Computed values

| Formula | Symmetry | System | Method | Remark | A_iso(¹⁷⁷Hf) [MHz] | Axial part (A∥ − A_iso)/2 of the ¹⁷⁷Hf hyperfine tensor [MHz] |
|---|---|---|---|---|---|---|
| monoclinic HfO2 | P21/c | Ta_i center, charge 0, spin 1/2, about C1 symmetry, nucleus: Hf with 7 O at 2.07 to 2.30 Å and 1 Ta at 2.60 Å, 2.6 Å from the atom with the most spin | DD-PBE0 on HSE06 geometries | hardly checked against measurements for such a metal; the orbital term is left out, and may be large; the isotropic part lacks core polarization | -7.58 | 3.77 |